Within r²SCAN, an O atom (bonded to 1 In and 2 Zn; 3.25 Å from the defect) at an O vacancy holding one H (charge +1; as H on metal; the missing O was bonded to 1 In and 2 Zn; nearest metals Zn at 1.7 Å, Zn at 1.7 Å, Zn at 2.8 Å, In at 3.0 Å and In at 3.3 Å) in amorphous oxide with a metal composition of In:Ga:Zn = 1:1:4 (remark: not checked against measurements; a learned potential made the glass; includes a lasting rearrangement of the glass; without the cell's charged background, about 0.2 eV higher per unit of positive charge; with the core hole its sign may differ) is found to have an initial-state O 1s binding energy relative to the average for oxygen in the defect-free film of -0.49 eV and a ΔE_B(O 1s, initial state) with respect to the same site in the defect-free cell of -0.24 eV.
an F-decorated regular Ge-Ge bond near the Ge(001)/nitrided GeO2 interface (1.1 Å into the Ge from interface 2) was studied in TASK (remark: one site in one model; one charge is only metastable; the passivant doesn't stay bonded at the defect; the same calculation in HSE06 missed its lab check), where its thermodynamic transition level ε(0/-1) relative to the Ge valence band maximum equals -0.41 eV.
The ligand transfer F* + BCl3 → Cl* + BFCl2, which hands Cl to a top Al atom (originally bonded to 5 F; already with 2 Cl in place of as many F) on surface site with coordination number 5 on α-AlF3(01-12) (1.92 nm² cell) was studied in HSE06-D3(BJ)//r2SCAN+rVV10 (remark: not checked against measurements; other bonds change too; the ligand ends on another atom), where its reaction energy at infinite separation of both reactants and products equals -0.42 eV.
Within RPBE//rev-vdW-DF2, the reaction Ru(chd)* → Ru(cyclo[CH2CHCHCHCHCH])* + H* on Ru(10-15) precovered with 13.3 O per nm² (1.35 nm² cell, chd: 1,3-cyclohexadiene) (remark: the barrier may be too high, as the path starts above the reactants' lowest state; the search may have missed a lower arrangement of the layer; the barrier may be too low, as DFT didn't follow the whole path; it binds differently on the clean surface; the top lies below the separated reactants or products) is found to have a change in transition-state energy from the clean surface, with both energies relative to the gas of 2.03 eV.